Calculated properties

LAK on r2SCAN geometries predicts that a Ga atom (neighbours O at 1.86, 1.92, 1.92, 2.04 and 2.13 Å; nearest metal Ga at 3.01 Å; 4.83 Å from the defect) at an O vacancy holding two H (charge +1; as H2; the missing O was bonded to 3 Ga; nearest metals Ga at 1.7 Å, Ga at 2.6 Å, Ga at 2.8 Å, Ga at 2.9 Å and Ga at 3.4 Å) in amorphous Ga-Zn oxide (Ga:Zn = 5:1) (remark: not checked against measurements; a learned potential made the glass; the isotropic part lacks core polarization; this form is never the stable one in HSE06) has a ⁶⁹Ga isotropic HFC constant of 61.7 MHz, a principal value of A(⁶⁹Ga) with the smallest magnitude of 59.5 MHz, a ⁶⁹Ga hyperfine tensor eigenvalue of second-largest magnitude of 59.8 MHz and a largest-magnitude principal value of the ⁶⁹Ga hyperfine tensor of 65.9 MHz.
HSE06 on r2SCAN geometries predicts that a Ga atom (neighbours O at 1.83 and 1.91 Å; H at 1.56 Å; nearest metal Ga at 2.70 Å; 1.12 Å from the defect) at an O vacancy holding one H (charge 0; as H on metal; the missing O was bonded to 3 Ga; nearest metals Ga at 1.1 Å, Ga at 1.8 Å, Ga at 3.0 Å, Ga at 3.5 Å and Ga at 3.7 Å) in amorphous Ga$_{2}$O$_{3}$ (remark: not checked against measurements; a learned potential made the glass; this method's Ga and In couplings were 30 to 70% too small in two measured radicals; the isotropic part lacks core polarization; this form is never the stable one in HSE06) has a ⁶⁹Ga isotropic HFC constant of 56.0 MHz, a principal value of A(⁶⁹Ga) with the smallest magnitude of -20.0 MHz, a ⁶⁹Ga hyperfine tensor eigenvalue of second-largest magnitude of -24.0 MHz and a largest-magnitude principal value of the ⁶⁹Ga hyperfine tensor of 213 MHz.
r2SCAN gives a Ga atom (neighbours O at 1.81, 1.83, 1.86 and 1.94 Å; nearest metal In at 2.98 Å; 5.4 Å from the defect) at an O vacancy holding one H (charge 0; as H on metal; the missing O was bonded to 3 In; nearest metals In at 2.0 Å, In at 2.2 Å, In at 2.4 Å, Zn at 3.4 Å and Zn at 3.5 Å) in amorphous In-Ga-Zn oxide (In:Ga:Zn = 3:1:2) (remark: not checked against measurements; a learned potential made the glass; it may ionize in a larger cell; this method's Ga and In couplings were 30 to 70% too small in two measured radicals; the isotropic part lacks core polarization; this form is never the stable one in HSE06) a ⁶⁹Ga isotropic HFC constant of 129 MHz, a principal value of A(⁶⁹Ga) with the smallest magnitude of 125 MHz, a ⁶⁹Ga hyperfine tensor eigenvalue of second-largest magnitude of 126 MHz and a largest-magnitude principal value of the ⁶⁹Ga hyperfine tensor of 135 MHz.
LAK on r2SCAN geometries gives a Ga atom (neighbours O at 1.84, 1.85, 1.85 and 1.89 Å; nearest metal Ga at 3.06 Å; 4.18 Å from the defect) at an O vacancy (charge +1; the missing O was bonded to 1 In, 1 Ga and 2 Zn; nearest metals Ga at 1.8 Å, Zn at 2.1 Å, In at 2.3 Å, Zn at 2.7 Å and Ga at 3.5 Å) in amorphous InGaZnO4 (cooled at 270 K/ps) (remark: not checked against measurements; a learned potential made the glass; it may ionize in a larger cell; the isotropic part lacks core polarization; this form is never the stable one in HSE06) a ⁶⁹Ga isotropic HFC constant of 73.5 MHz, a principal value of A(⁶⁹Ga) with the smallest magnitude of 69.0 MHz, a ⁶⁹Ga hyperfine tensor eigenvalue of second-largest magnitude of 69.4 MHz and a largest-magnitude principal value of the ⁶⁹Ga hyperfine tensor of 82.0 MHz.